Simulation summary

## La4VOSe6 (space group #186)
r2SCAN results
phonon free energy at 50 K: 26 meV per atom
phonon free energy at 100 K: 21 meV per atom
phonon free energy at 200 K: -2 meV per atom
phonon free energy at 298 K: -37 meV per atom
phonon free energy at 600 K: -185 meV per atom
phonon free energy at 1000 K: -441 meV per atom